Relaxed structures from a DFT study of H at the Σ9 (221)[1-10] symmetric tilt grain boundary in bcc W

They can include metastable forms and reference structures, such as a clean host or a free molecule. Learned potentials proposed many of the starting structures, and made any amorphous part.

A periodic cell (HW147), relaxed in r2SCAN with the first 21 atoms held:
148
Lattice="11.2041 -6.7224 0 2.2408 6.7224 0 0 0 26.5355" pbc="T T T"
W 1.91 5.359 0.005
W 10.333 -1.673 0.232
W 1.039 2.964 0.796
W 5.699 3 0.773
W 7.982 -3.824 0.975
W 3.435 1.227 1.162
W 10.158 -5.342 1.298
W 7.951 1.396 1.281
W 1.156 0.064 1.926
W 5.783 0.05 1.89
W 12.121 0.029 24.604
W 3.322 0.076 24.6
W 5.559 1.39 25.25
W 9.988 1.42 25.211
W 1.021 1.227 25.325
W 9.931 -3.832 25.562
W 7.912 2.999 25.694
W 3.281 2.976 25.755
W 7.577 -1.688 26.28
W 4.79 -1.349 26.514
W 4.476 5.327 26.528
W 10.187 0.098 2.027
W 3.466 -1.48 2.449
W 7.981 -1.479 2.441
W 12.366 -1.485 2.516
W 3.437 3.753 2.748
W 5.705 -2.967 2.826
W 10.162 -2.974 2.943
W 5.674 2.276 3.437
W 7.921 -4.454 3.545
W 1.213 2.274 3.466
W 10.177 -5.924 4.038
W 3.449 0.801 3.964
W 7.916 0.807 4.016
W 5.689 -0.719 4.525
W 3.444 5.996 4.531
W 10.154 -0.707 4.582
W 5.68 4.517 5.039
W 7.913 -2.184 5.074
W 12.404 -2.204 5.067
W 3.439 3.041 5.545
W 10.163 -3.68 5.603
W 7.907 3.045 5.573
W 1.206 1.551 6.122
W 5.667 1.553 6.101
W 10.146 1.567 6.143
W 3.437 0.056 6.618
W 7.899 0.066 6.66
W 12.398 0.065 6.651
W 3.435 5.288 7.146
W 5.655 -1.43 7.18
W 10.149 -1.421 7.178
W 7.892 -2.916 7.736
W 12.398 -2.91 7.706
W 5.664 3.799 7.71
W 10.149 -4.402 8.238
W 3.426 2.323 8.227
W 7.893 2.327 8.237
W 1.19 0.84 8.756
W 5.648 0.844 8.752
W 10.142 0.856 8.758
W 3.4 -0.676 9.246
W 7.874 -0.683 9.292
W 12.424 -0.645 9.271
W 10.142 -2.126 9.735
W 3.425 4.632 9.75
W 5.641 -2.175 9.843
W 1.175 3.102 10.38
W 7.904 -3.648 10.511
W 5.621 3.076 10.487
W 10.203 -5.141 10.823
W 7.87 1.545 10.82
W 3.355 1.596 10.826
H 2.119 0.13 11.237
W 5.536 0.006 11.337
W 10.207 0.065 11.318
W 7.85 -1.161 12.103
W 3.247 -1.126 12.139
W 10.147 -2.708 12.219
W 12.45 -1.126 12.155
W 3.343 4.037 12.209
W 5.596 -3.016 12.447
W 1.101 0.501 12.877
W 6.504 1.365 13.249
W 9.142 1.352 13.254
W 9.901 -4.849 13.511
W 3.461 1.9 13.557
W 12.289 -3.211 13.962
W 7.859 -3.017 14.033
W 5.549 3.693 14.04
W 10.072 -1.544 14.545
W 5.572 -1.403 14.49
W 3.3 5.092 14.599
W 12.281 -0.184 15.082
W 3.294 -0.141 15.122
W 7.825 -0.131 15.157
W 1.064 1.354 15.566
W 5.533 1.418 15.727
W 10.067 1.402 15.716
W 7.8 2.907 16.024
W 10.056 -3.842 16.131
W 3.284 2.868 16.163
W 12.27 -2.366 16.686
W 7.784 -2.333 16.706
W 5.557 4.399 16.71
W 10.041 -0.858 17.22
W 5.545 -0.839 17.221
W 3.297 5.874 17.22
W 12.283 0.648 17.747
W 3.285 0.666 17.767
W 7.786 0.687 17.764
W 7.788 -4.554 18.275
W 1.055 2.148 18.275
W 5.536 2.176 18.292
W 5.539 -3.059 18.78
W 10.028 -3.074 18.804
W 3.292 3.658 18.821
W 3.29 -1.563 19.344
W 7.781 -1.557 19.326
W 12.261 -1.578 19.345
W 1.049 -0.071 19.884
W 5.528 -0.054 19.863
W 10.024 -0.066 19.853
W 10.016 -5.294 20.391
W 3.286 1.436 20.412
W 7.771 1.454 20.381
W 7.772 -3.785 20.914
W 1.05 2.93 20.954
W 5.528 2.954 20.954
W 5.528 -2.275 21.432
W 10.013 -2.296 21.456
W 3.284 4.425 21.477
W 7.771 -0.78 21.937
W 3.282 -0.799 21.991
W 12.235 -0.822 21.996
W 1.035 0.715 22.537
W 9.999 0.723 22.482
W 5.524 0.753 22.506
W 10.011 -4.537 23.003
W 7.762 2.234 23.016
W 3.279 2.232 23.064
W 7.767 -3.022 23.567
W 12.217 -3.036 23.728
W 5.531 3.731 23.729
W 5.57 -1.5 23.994
W 9.939 -1.525 24.075
W 3.252 5.193 24.078
W 7.775 0.089 24.522

A periodic cell (HW148), relaxed in r2SCAN with the first 21 atoms held:
149
Lattice="11.2041 -6.7224 0 2.2408 6.7224 0 0 0 26.5355" pbc="T T T"
W 1.91 5.359 0.005
W 10.333 -1.673 0.232
W 1.039 2.964 0.796
W 5.699 3 0.773
W 7.982 -3.824 0.975
W 3.435 1.227 1.162
W 10.158 -5.342 1.298
W 7.951 1.396 1.281
W 1.156 0.064 1.926
W 5.783 0.05 1.89
W 12.121 0.029 24.604
W 3.322 0.076 24.6
W 5.559 1.39 25.25
W 9.988 1.42 25.211
W 1.021 1.227 25.325
W 9.931 -3.832 25.562
W 7.912 2.999 25.694
W 3.281 2.976 25.755
W 7.577 -1.688 26.28
W 4.79 -1.349 26.514
W 4.476 5.327 26.528
W 10.196 0.085 2.019
W 3.471 -1.497 2.434
W 7.995 -1.497 2.434
W 12.374 -1.504 2.509
W 3.443 3.732 2.73
W 5.719 -2.989 2.805
W 10.174 -3.001 2.932
W 5.686 2.25 3.422
W 7.942 -4.487 3.535
W 1.223 2.25 3.461
W 3.461 0.769 3.948
W 10.192 -5.96 4.032
W 7.939 0.77 3.995
W 5.707 -0.759 4.495
W 3.459 5.956 4.514
W 10.178 -0.751 4.576
W 5.698 4.475 5.01
W 7.94 -2.233 5.052
W 12.423 -2.246 5.06
W 3.457 2.997 5.52
W 7.935 2.994 5.535
W 10.187 -3.729 5.594
W 1.226 1.503 6.098
W 5.695 1.498 6.06
W 10.18 1.504 6.123
W 3.457 0.003 6.587
W 7.935 0 6.625
W 12.429 0.004 6.648
W 5.696 -1.501 7.127
W 3.459 5.227 7.133
W 10.183 -1.493 7.179
W 5.696 3.737 7.649
W 7.935 -2.997 7.714
W 12.425 -2.987 7.706
W 10.178 -4.469 8.222
W 3.467 2.248 8.185
W 7.932 2.239 8.181
W 5.687 0.746 8.675
W 1.235 0.776 8.725
W 10.176 0.762 8.741
W 3.464 -0.751 9.218
W 7.929 -0.783 9.253
W 12.427 -0.742 9.283
W 3.456 4.518 9.738
W 5.691 -2.255 9.76
W 10.175 -2.251 9.806
W 5.684 3.007 10.31
W 1.247 3.012 10.377
W 7.92 -3.747 10.479
W 7.877 1.487 10.736
W 10.203 -5.208 10.804
W 3.511 1.522 10.815
W 5.673 -0.095 11.258
W 10.118 -0.071 11.33
W 1.323 -0.01 11.335
W 3.454 -1.408 11.943
W 7.884 -1.386 11.983
W 12.439 -1.166 12.096
H 12.087 -3.026 12.249
W 3.521 3.851 12.289
W 5.529 -2.99 12.426
W 10.14 -2.984 12.482
W 5.865 1.676 13.022
W 8.644 1.354 13.245
W 11.523 -5.351 13.28
W 8.963 -5.326 13.257
W 3.115 1.705 13.516
W 7.748 -2.997 14.043
W 12.41 -2.947 14.159
W 5.467 3.827 14.242
W 10.01 -1.231 14.447
W 5.497 -1.392 14.553
W 3.296 5.347 14.582
W 7.668 -0.045 15.162
W 12.291 -0.047 15.199
W 3.257 -0.072 15.288
W 5.452 1.504 15.711
W 9.977 1.508 15.707
W 1.072 1.509 15.794
W 9.999 -3.724 16.02
W 7.729 2.997 16.08
W 3.276 3.008 16.218
W 7.76 -2.242 16.696
W 12.223 -2.237 16.751
W 5.505 4.496 16.807
W 9.985 -0.757 17.225
W 5.508 -0.762 17.269
W 3.256 5.97 17.311
W 9.987 -5.949 17.797
W 7.739 0.768 17.769
W 3.268 0.758 17.854
W 7.748 -4.466 18.286
W 5.506 2.242 18.328
W 1.023 2.254 18.346
W 5.51 -2.984 18.809
W 9.989 -2.986 18.8
W 3.259 3.739 18.876
W 7.752 -1.488 19.336
W 3.264 -1.496 19.399
W 12.22 -1.493 19.384
W 1.017 0.004 19.931
W 5.509 0.01 19.9
W 9.987 0.006 19.866
W 9.986 -5.219 20.413
W 7.748 1.511 20.401
W 3.262 1.502 20.458
W 7.75 -3.728 20.923
W 1.02 2.995 20.992
W 5.51 3.006 20.989
W 5.513 -2.23 21.453
W 9.983 -2.24 21.467
W 3.262 4.476 21.509
W 7.755 -0.736 21.949
W 3.267 -0.754 22.016
W 12.21 -0.773 22.009
W 5.513 0.791 22.526
W 9.982 0.763 22.491
W 1.017 0.755 22.561
W 9.99 -4.504 23.014
W 7.755 2.264 23.031
W 3.265 2.264 23.088
W 7.758 -2.994 23.579
W 12.201 -3.009 23.74
W 5.524 3.755 23.755
W 5.564 -1.479 24.005
W 9.928 -1.504 24.085
W 3.24 5.213 24.09
W 7.771 0.103 24.533

A periodic cell (HW148), relaxed in r2SCAN with the first 21 atoms held:
149
Lattice="11.2041 -6.7224 0 2.2408 6.7224 0 0 0 26.5355" pbc="T T T"
W 1.91 5.359 0.005
W 10.333 -1.673 0.232
W 1.039 2.964 0.796
W 5.699 3 0.773
W 7.982 -3.824 0.975
W 3.435 1.227 1.162
W 10.158 -5.342 1.298
W 7.951 1.396 1.281
W 1.156 0.064 1.926
W 5.783 0.05 1.89
W 12.121 0.029 24.604
W 3.322 0.076 24.6
W 5.559 1.39 25.25
W 9.988 1.42 25.211
W 1.021 1.227 25.325
W 9.931 -3.832 25.562
W 7.912 2.999 25.694
W 3.281 2.976 25.755
W 7.577 -1.688 26.28
W 4.79 -1.349 26.514
W 4.476 5.327 26.528
W 10.199 0.084 2.019
W 3.473 -1.499 2.433
W 7.999 -1.498 2.434
W 12.377 -1.505 2.509
W 3.445 3.731 2.731
W 5.722 -2.991 2.805
W 10.178 -3.003 2.933
W 5.69 2.248 3.421
W 7.947 -4.49 3.534
W 1.227 2.249 3.462
W 3.464 0.767 3.947
W 10.197 -5.963 4.033
W 7.944 0.767 3.994
W 5.712 -0.762 4.492
W 3.464 5.954 4.514
W 10.186 -0.754 4.576
W 5.703 4.471 5.007
W 7.948 -2.237 5.05
W 12.43 -2.25 5.064
W 3.463 2.993 5.521
W 7.943 2.99 5.532
W 10.195 -3.733 5.595
W 1.234 1.5 6.102
W 5.7 1.493 6.058
W 10.19 1.5 6.122
W 3.464 0 6.585
W 7.945 -0.006 6.622
W 12.439 0 6.651
W 5.706 -1.507 7.122
W 3.467 5.224 7.132
W 10.194 -1.498 7.18
W 5.704 3.731 7.642
W 7.948 -3.003 7.71
W 12.434 -2.992 7.711
W 10.194 -4.474 8.23
W 3.47 2.243 8.194
W 7.943 2.233 8.173
W 5.698 0.738 8.671
W 1.246 0.777 8.735
W 10.19 0.756 8.738
W 3.476 -0.756 9.205
W 7.945 -0.79 9.248
W 12.438 -0.75 9.284
W 5.708 -2.264 9.746
W 3.463 4.507 9.726
W 10.194 -2.262 9.81
W 5.697 2.993 10.295
W 7.934 -3.754 10.473
W 1.255 3.013 10.46
W 7.897 1.478 10.723
W 10.217 -5.213 10.815
W 3.527 1.508 10.839
W 5.695 -0.09 11.251
W 10.135 -0.077 11.326
W 1.337 -0.022 11.332
W 3.476 -1.454 11.872
W 7.897 -1.395 11.971
W 12.431 -1.233 12.051
W 3.51 3.866 12.271
W 5.557 -3.008 12.403
W 10.169 -2.979 12.479
W 5.892 1.717 13.005
W 8.661 1.346 13.237
W 11.541 -5.367 13.277
W 8.978 -5.332 13.257
W 3.122 1.775 13.547
H 3.803 -1.006 13.772
W 7.75 -3.002 14.037
W 12.387 -2.962 14.075
W 5.451 3.839 14.25
W 10.005 -1.231 14.434
W 5.516 -1.395 14.557
W 3.257 5.335 14.584
W 12.273 -0.057 15.204
W 7.66 -0.035 15.159
W 3.21 -0.029 15.326
W 5.442 1.514 15.701
W 9.966 1.507 15.703
W 1.042 1.515 15.795
W 9.987 -3.721 16.016
W 7.721 3.003 16.081
W 3.26 3.015 16.219
W 7.749 -2.24 16.693
W 12.208 -2.241 16.744
W 5.492 4.497 16.815
W 9.974 -0.759 17.223
W 5.495 -0.755 17.267
W 3.236 5.97 17.318
W 9.972 -5.948 17.796
W 7.728 0.769 17.766
W 3.255 0.762 17.86
W 7.738 -4.464 18.284
W 5.495 2.245 18.327
W 1.01 2.258 18.348
W 5.501 -2.982 18.808
W 9.977 -2.986 18.8
W 3.247 3.739 18.877
W 7.742 -1.487 19.334
W 3.253 -1.494 19.403
W 12.208 -1.494 19.382
W 1.006 0.006 19.931
W 5.501 0.011 19.9
W 9.978 0.007 19.865
W 9.977 -5.219 20.413
W 7.74 1.512 20.4
W 3.253 1.504 20.463
W 7.742 -3.727 20.922
W 1.012 2.996 20.993
W 5.503 3.006 20.99
W 5.506 -2.229 21.453
W 9.975 -2.239 21.467
W 3.254 4.478 21.509
W 7.75 -0.735 21.948
W 3.261 -0.753 22.017
W 12.204 -0.771 22.009
W 5.509 0.792 22.527
W 9.977 0.763 22.491
W 1.011 0.756 22.563
W 9.985 -4.504 23.013
W 7.75 2.264 23.031
W 3.26 2.265 23.088
W 7.754 -2.993 23.579
W 12.197 -3.008 23.74
W 5.521 3.755 23.757
W 5.561 -1.479 24.005
W 9.925 -1.504 24.085
W 3.237 5.213 24.09
W 7.769 0.103 24.533

A periodic cell (HW148), relaxed in r2SCAN with the first 21 atoms held:
149
Lattice="11.2041 -6.7224 0 2.2408 6.7224 0 0 0 26.5355" pbc="T T T"
W 1.91 5.359 0.005
W 10.333 -1.673 0.232
W 1.039 2.964 0.796
W 5.699 3 0.773
W 7.982 -3.824 0.975
W 3.435 1.227 1.162
W 10.158 -5.342 1.298
W 7.951 1.396 1.281
W 1.156 0.064 1.926
W 5.783 0.05 1.89
W 12.121 0.029 24.604
W 3.322 0.076 24.6
W 5.559 1.39 25.25
W 9.988 1.42 25.211
W 1.021 1.227 25.325
W 9.931 -3.832 25.562
W 7.912 2.999 25.694
W 3.281 2.976 25.755
W 7.577 -1.688 26.28
W 4.79 -1.349 26.514
W 4.476 5.327 26.528
W 10.189 0.083 2.021
W 3.461 -1.5 2.434
W 7.985 -1.501 2.435
W 12.365 -1.507 2.511
W 3.431 3.73 2.736
W 5.707 -2.993 2.807
W 10.164 -3.006 2.935
W 5.67 2.247 3.422
W 7.928 -4.493 3.535
W 1.208 2.245 3.464
W 10.176 -5.966 4.036
W 3.444 0.763 3.95
W 7.923 0.765 3.997
W 5.688 -0.765 4.493
W 3.439 5.95 4.519
W 10.16 -0.757 4.577
W 5.673 4.468 5.012
W 12.401 -2.253 5.067
W 7.919 -2.241 5.052
W 3.43 2.989 5.524
W 7.912 2.985 5.534
W 10.165 -3.738 5.599
W 1.199 1.494 6.105
W 5.667 1.491 6.058
W 10.156 1.494 6.126
W 3.425 -0.006 6.589
W 7.908 -0.011 6.622
W 12.399 -0.006 6.656
W 5.664 -1.512 7.121
W 3.424 5.216 7.143
W 10.155 -1.506 7.183
W 5.658 3.725 7.65
W 7.903 -3.007 7.713
W 12.394 -2.999 7.722
W 10.15 -4.48 8.234
W 3.426 2.242 8.19
W 7.894 2.226 8.185
W 5.651 0.736 8.663
W 10.135 0.75 8.743
W 1.191 0.766 8.729
W 3.408 -0.771 9.219
W 7.901 -0.794 9.245
W 12.385 -0.766 9.29
W 5.646 -2.271 9.738
W 10.145 -2.269 9.815
W 3.412 4.484 9.773
W 5.64 2.994 10.336
W 7.872 -3.756 10.464
W 1.191 2.998 10.487
W 10.144 -5.222 10.808
W 3.465 1.502 10.773
W 7.815 1.473 10.753
W 5.638 -0.131 11.209
W 10.064 -0.074 11.331
W 1.247 -0.044 11.33
W 3.407 -1.38 11.954
W 7.85 -1.405 11.968
W 12.383 -1.224 12.066
W 5.512 -2.98 12.361
W 3.507 3.781 12.414
W 10.108 -2.968 12.496
W 5.573 1.549 13.042
W 11.388 -5.316 13.262
W 8.572 1.339 13.278
W 2.781 1.433 13.326
W 11.107 1.39 13.254
H 7.04 2.609 13.7
W 12.427 -2.941 14.042
W 7.729 -3.001 14.051
W 5.549 3.821 14.216
W 10.014 -1.246 14.454
W 3.378 5.471 14.502
W 5.559 -1.413 14.566
W 7.706 -0.062 15.213
W 12.299 -0.052 15.18
W 3.389 -0.059 15.267
W 1.129 1.535 15.742
W 9.997 1.507 15.726
W 5.535 1.522 15.759
W 10.045 -3.73 15.99
W 3.323 3.038 16.155
W 7.782 3.009 16.169
W 7.8 -2.244 16.714
W 12.272 -2.233 16.715
W 5.543 4.516 16.794
W 10.028 -0.763 17.229
W 5.553 -0.747 17.296
W 3.305 5.989 17.273
W 10.031 -5.942 17.776
W 3.306 0.786 17.84
W 7.781 0.767 17.807
W 7.792 -4.47 18.298
W 1.06 2.267 18.319
W 5.536 2.258 18.341
W 5.541 -2.975 18.824
W 10.029 -2.986 18.793
W 3.293 3.753 18.849
W 7.788 -1.488 19.349
W 3.291 -1.482 19.392
W 12.259 -1.486 19.363
W 1.047 0.014 19.912
W 5.534 0.019 19.912
W 10.026 0.007 19.869
W 10.02 -5.215 20.407
W 3.285 1.514 20.446
W 7.774 1.515 20.413
W 7.777 -3.725 20.929
W 1.048 3.001 20.976
W 5.53 3.018 20.992
W 5.534 -2.223 21.459
W 10.013 -2.238 21.464
W 3.281 4.484 21.498
W 12.235 -0.769 22.001
W 3.282 -0.746 22.014
W 7.778 -0.733 21.954
W 5.525 0.796 22.529
W 10.003 0.765 22.492
W 1.035 0.76 22.552
W 10.01 -4.502 23.012
W 7.769 2.267 23.036
W 3.277 2.27 23.084
W 7.772 -2.992 23.58
W 12.214 -3.008 23.735
W 5.532 3.758 23.751
W 5.573 -1.476 24.005
W 9.942 -1.504 24.084
W 3.248 5.217 24.086
W 7.779 0.103 24.534

A periodic cell (HW148), relaxed in r2SCAN with the first 21 atoms held:
149
Lattice="11.2041 -6.7224 0 2.2408 6.7224 0 0 0 26.5355" pbc="T T T"
W 1.91 5.359 0.005
W 10.333 -1.673 0.232
W 1.039 2.964 0.796
W 5.699 3 0.773
W 7.982 -3.824 0.975
W 3.435 1.227 1.162
W 10.158 -5.342 1.298
W 7.951 1.396 1.281
W 1.156 0.064 1.926
W 5.783 0.05 1.89
W 12.121 0.029 24.604
W 3.322 0.076 24.6
W 5.559 1.39 25.25
W 9.988 1.42 25.211
W 1.021 1.227 25.325
W 9.931 -3.832 25.562
W 7.912 2.999 25.694
W 3.281 2.976 25.755
W 7.577 -1.688 26.28
W 4.79 -1.349 26.514
W 4.476 5.327 26.528
W 10.197 0.085 2.019
W 3.47 -1.498 2.434
W 7.995 -1.498 2.434
W 12.374 -1.504 2.51
W 3.442 3.732 2.731
W 5.719 -2.989 2.805
W 10.175 -3.002 2.934
W 5.685 2.249 3.421
W 7.943 -4.489 3.535
W 1.223 2.25 3.462
W 3.459 0.769 3.948
W 10.192 -5.961 4.034
W 7.939 0.769 3.995
W 5.707 -0.76 4.494
W 3.458 5.956 4.516
W 10.179 -0.752 4.577
W 5.696 4.474 5.009
W 7.941 -2.234 5.052
W 12.423 -2.247 5.065
W 3.455 2.995 5.521
W 7.935 2.991 5.533
W 10.188 -3.731 5.597
W 1.225 1.503 6.103
W 5.692 1.496 6.058
W 10.182 1.503 6.124
W 3.455 0.002 6.588
W 7.937 -0.003 6.624
W 12.429 0.003 6.652
W 5.696 -1.504 7.124
W 3.458 5.228 7.135
W 10.184 -1.495 7.182
W 5.694 3.735 7.644
W 7.937 -3 7.713
W 12.425 -2.988 7.712
W 10.184 -4.469 8.232
W 3.46 2.249 8.189
W 7.93 2.237 8.176
W 5.686 0.74 8.668
W 1.232 0.779 8.732
W 10.177 0.761 8.74
W 3.462 -0.755 9.216
W 7.932 -0.786 9.25
W 12.427 -0.745 9.285
W 3.452 4.511 9.736
W 5.691 -2.261 9.754
W 10.182 -2.258 9.812
W 5.681 2.999 10.3
W 7.922 -3.748 10.479
W 1.241 3.017 10.459
W 7.876 1.484 10.726
W 10.205 -5.207 10.817
W 3.511 1.511 10.81
W 5.675 -0.093 11.246
W 10.123 -0.065 11.327
W 1.323 -0.019 11.332
W 3.455 -1.422 11.934
W 7.887 -1.386 11.977
W 12.423 -1.225 12.052
W 3.497 3.851 12.286
W 5.538 -2.984 12.409
W 10.162 -2.967 12.482
W 5.796 1.748 12.935
W 8.682 1.358 13.222
W 11.533 -5.35 13.273
W 8.976 -5.322 13.262
W 3.08 1.69 13.495
W 7.747 -2.995 14.046
W 12.395 -2.95 14.07
W 5.462 3.858 14.248
W 10.014 -1.234 14.443
H 7.056 1.676 14.526
W 5.496 -1.402 14.561
W 3.289 5.347 14.565
W 12.289 -0.054 15.199
W 7.681 -0.049 15.162
W 3.252 -0.07 15.286
W 5.432 1.516 15.703
W 9.987 1.509 15.71
W 1.069 1.512 15.782
W 10.005 -3.724 16.015
W 7.735 3.012 16.118
W 3.266 3.016 16.207
W 7.763 -2.244 16.7
W 12.223 -2.239 16.739
W 5.5 4.503 16.809
W 9.986 -0.76 17.223
W 5.509 -0.754 17.267
W 3.254 5.972 17.308
W 9.988 -5.947 17.792
W 3.268 0.763 17.848
W 7.739 0.766 17.774
W 7.751 -4.468 18.29
W 5.502 2.244 18.327
W 1.023 2.257 18.339
W 5.51 -2.983 18.809
W 9.99 -2.987 18.799
W 3.258 3.741 18.871
W 7.753 -1.488 19.337
W 3.264 -1.493 19.398
W 12.22 -1.493 19.378
W 1.016 0.006 19.926
W 5.508 0.011 19.9
W 9.989 0.005 19.864
W 9.988 -5.219 20.412
W 7.748 1.512 20.403
W 3.26 1.504 20.455
W 7.75 -3.727 20.923
W 1.021 2.996 20.988
W 5.509 3.008 20.988
W 5.513 -2.228 21.454
W 9.984 -2.24 21.466
W 3.261 4.478 21.506
W 7.756 -0.735 21.949
W 3.266 -0.752 22.015
W 12.211 -0.772 22.007
W 5.512 0.793 22.526
W 9.983 0.763 22.491
W 1.017 0.756 22.56
W 9.991 -4.504 23.013
W 7.754 2.264 23.032
W 3.264 2.265 23.086
W 7.759 -2.994 23.58
W 12.201 -3.009 23.738
W 5.523 3.755 23.755
W 5.564 -1.478 24.004
W 9.929 -1.504 24.084
W 3.24 5.214 24.089
W 7.771 0.103 24.533

A periodic cell (HW148), relaxed in r2SCAN with the first 21 atoms held:
149
Lattice="11.2041 -6.7224 0 2.2408 6.7224 0 0 0 26.5355" pbc="T T T"
W 1.91 5.359 0.005
W 10.333 -1.673 0.232
W 1.039 2.964 0.796
W 5.699 3 0.773
W 7.982 -3.824 0.975
W 3.435 1.227 1.162
W 10.158 -5.342 1.298
W 7.951 1.396 1.281
W 1.156 0.064 1.926
W 5.783 0.05 1.89
W 12.121 0.029 24.604
W 3.322 0.076 24.6
W 5.559 1.39 25.25
W 9.988 1.42 25.211
W 1.021 1.227 25.325
W 9.931 -3.832 25.562
W 7.912 2.999 25.694
W 3.281 2.976 25.755
W 7.577 -1.688 26.28
W 4.79 -1.349 26.514
W 4.476 5.327 26.528
W 10.197 0.086 2.02
W 3.471 -1.496 2.434
W 7.995 -1.496 2.434
W 12.374 -1.503 2.51
W 3.443 3.733 2.73
W 5.719 -2.988 2.805
W 10.174 -3 2.933
W 5.686 2.252 3.422
W 7.942 -4.486 3.535
W 1.223 2.251 3.462
W 3.461 0.771 3.948
W 10.192 -5.958 4.033
W 7.939 0.772 3.995
W 5.707 -0.756 4.495
W 3.459 5.959 4.515
W 10.179 -0.749 4.577
W 5.697 4.477 5.01
W 7.94 -2.231 5.052
W 12.424 -2.244 5.062
W 3.456 2.999 5.521
W 7.936 2.996 5.535
W 10.188 -3.727 5.595
W 1.227 1.507 6.1
W 5.694 1.501 6.061
W 10.182 1.506 6.123
W 3.457 0.007 6.588
W 7.935 0.002 6.625
W 12.43 0.007 6.651
W 5.696 -1.497 7.127
W 3.459 5.232 7.134
W 10.183 -1.491 7.18
W 5.696 3.742 7.648
W 7.936 -2.994 7.713
W 12.425 -2.984 7.711
W 10.18 -4.467 8.226
W 7.932 2.242 8.179
W 3.466 2.251 8.19
W 1.235 0.784 8.729
W 5.687 0.752 8.675
W 10.175 0.766 8.739
W 3.463 -0.745 9.219
W 7.931 -0.779 9.251
W 12.426 -0.739 9.283
W 3.457 4.519 9.73
W 5.692 -2.25 9.755
W 10.178 -2.251 9.81
W 5.693 3.012 10.31
W 1.233 3.033 10.418
W 7.92 -3.743 10.477
W 7.881 1.491 10.733
W 10.188 -5.202 10.811
W 3.535 1.527 10.821
W 5.679 -0.095 11.258
W 10.12 -0.066 11.328
W 1.301 -0.017 11.329
W 3.459 -1.41 11.936
W 7.886 -1.381 11.981
H 1.916 1.704 12.004
W 12.422 -1.232 12.05
W 3.514 3.882 12.277
W 5.538 -2.982 12.422
W 10.166 -2.972 12.482
W 5.91 1.658 13.039
W 8.648 1.357 13.246
W 11.496 -5.351 13.295
W 8.959 -5.323 13.257
W 3.189 1.773 13.594
W 7.75 -2.992 14.043
W 12.392 -2.954 14.086
W 5.483 3.831 14.239
W 10.011 -1.232 14.439
W 5.498 -1.391 14.553
W 3.29 5.323 14.583
W 12.292 -0.06 15.197
W 7.667 -0.042 15.165
W 3.248 -0.071 15.295
W 5.457 1.502 15.717
W 9.976 1.504 15.706
W 1.073 1.502 15.789
W 10.001 -3.731 16.013
W 7.733 2.995 16.084
W 3.275 3.003 16.217
W 7.76 -2.246 16.696
W 12.221 -2.249 16.742
W 5.508 4.488 16.808
W 9.988 -0.764 17.222
W 5.507 -0.763 17.269
W 3.255 5.962 17.31
W 9.987 -5.955 17.791
W 7.741 0.764 17.771
W 3.269 0.752 17.855
W 7.75 -4.47 18.284
W 5.506 2.239 18.331
W 1.024 2.25 18.342
W 5.512 -2.988 18.811
W 9.989 -2.993 18.798
W 3.258 3.734 18.876
W 7.754 -1.492 19.335
W 3.264 -1.5 19.401
W 12.219 -1.499 19.379
W 1.016 0 19.927
W 5.51 0.006 19.901
W 9.989 0.002 19.864
W 9.987 -5.224 20.411
W 7.749 1.507 20.401
W 3.261 1.499 20.458
W 7.751 -3.731 20.922
W 1.02 2.991 20.99
W 5.51 3.003 20.99
W 5.514 -2.233 21.453
W 9.984 -2.243 21.465
W 3.261 4.474 21.508
W 7.757 -0.739 21.949
W 3.266 -0.757 22.016
W 12.211 -0.775 22.007
W 5.514 0.789 22.526
W 9.983 0.76 22.49
W 1.017 0.753 22.561
W 9.991 -4.506 23.013
W 7.755 2.262 23.031
W 3.264 2.262 23.087
W 7.759 -2.996 23.578
W 12.201 -3.011 23.739
W 5.524 3.754 23.756
W 5.564 -1.48 24.005
W 9.929 -1.506 24.084
W 3.24 5.212 24.09
W 7.772 0.102 24.533
